Simulation summary

1. ScNbC₂ (space group R3̄m, No. 166), point defect V_Nb⁰, 28-atom supercell: r2SCAN meta-GGA density of states within about 0.4 eV of the Fermi level 0.345 states/eV per atom
2. akimotoite (MgSiO3) (space group R-3), (0001) surface, 13.7 Å film: RPBE+D3 (remark: doubtful: it includes the strain energy of another functional's geometry) surface energy 1.5 J/m²
3. HfZrC₂ (space group R3̄m, No. 166), point defect Oᵢ⁰, 28-atom supercell: DFT (PBEsol) largest shift of a host atom 0.157 Å
4. In₃Ga₂AlAs₆ (space group P3m1, No. 156), point defect V_In⁰ (site 3 of 3), 36-atom supercell, referenced to the pure elements: r2SCAN meta-GGA (remark: doubtful: it includes the strain energy of another functional's geometry) defect formation energy 3.4 eV